Calculated properties

Formula	Space group	System	Method	Result	experimental value
rhombohedral GaAlN<sub>2</sub>	R-3m	under uniaxial strain of -0.8% in the [0001] direction	GGA-PBEsol	elastic constant C33 598.6 GPa; elastic constant C44 156.0 GPa; energy relative to the unstrained cell 1.049 meV/atom; uniaxial stress, positive in tension -4.609 GPa; Poisson's ratio (Hill average) 0.209; longitudinal speed of sound in a polycrystal 9.221 km/s	-
tetragonal WTiC	I-4m2	-	r²SCAN	elastic constant C33 296.4 GPa; elastic constant C44 98.61 GPa; Poisson's ratio (Hill average) 0.299; longitudinal speed of sound in a polycrystal 5.909 km/s; transverse speed of sound in a polycrystal 3.167 km/s; elastic Debye temperature 449.5 K	-
rhombohedral CaCN<sub>2</sub>	R-3m	(0001) biaxial strain, ε = -0.75%	GGA-PBEsol	elastic constant C33 221.9 GPa; elastic constant C44 6.20 GPa; energy relative to the unstrained cell 0.676 meV/atom; mean in-plane stress, positive in tension -0.851 GPa; Poisson's ratio (Hill average) 0.386	-
tetragonal GaAlP<sub>2</sub>	P-4m2	-	GGA-PBEsol	elastic constant C33 131.3 GPa; elastic constant C44 62.83 GPa; Poisson's ratio (Hill average) 0.260; Vickers hardness (empirical estimate) 7.427 GPa; longitudinal speed of sound in a polycrystal 6.831 km/s; transverse speed of sound in a polycrystal 3.892 km/s	-
ScIrSi3	I4mm	-	r²SCAN	elastic constant C33 268.5 GPa; elastic constant C44 43.59 GPa; Drude plasma energy (mean over directions) 4.079 eV; Drude plasma energy (in the basal plane) 4.166 eV; Drude plasma energy (along c) 3.899 eV; resistivity times mean free path, ρλ (mean over directions) 19.59 10⁻¹⁶ Ω m²	-
tetragonal TaSiC<sub>2</sub>	P-4m2	-	GGA-PBEsol	elastic constant C33 334.7 GPa; elastic constant C44 64.49 GPa; Poisson's ratio (Hill average) 0.339; longitudinal speed of sound in a polycrystal 6.356 km/s; transverse speed of sound in a polycrystal 3.138 km/s; elastic Debye temperature 456.5 K	-
β-cristobalite SiO<sub>2</sub>	I-42d	-	GGA-PBEsol	elastic constant C33 82.64 GPa; elastic constant C44 21.31 GPa; Poisson's ratio (Hill average) 0.058; longitudinal speed of sound in a polycrystal 5.305 km/s; transverse speed of sound in a polycrystal 3.634 km/s; elastic Debye temperature 476.1 K	SiO2 (amorphous): Poisson's ratio = 0.164, longitudinal speed of sound = 5.93 km/s, transverse speed of sound = 3.75 km/s (approximate); SiO2 (quartz): Debye temperature = 567 K (298 K, from elastic constants, from room-temperature elastic data)
rhombohedral Nb<sub>2</sub>Mo<sub>3</sub>	R-3m	-	GGA-PBEsol	elastic constant C33 331.7 GPa; elastic constant C44 115.0 GPa; Drude plasma energy (mean over directions) 7.449 eV; Drude plasma energy (in the basal plane) 7.550 eV; Drude plasma energy (along c) 7.242 eV; resistivity times mean free path, ρλ (mean over directions) 7.190 10⁻¹⁶ Ω m²	-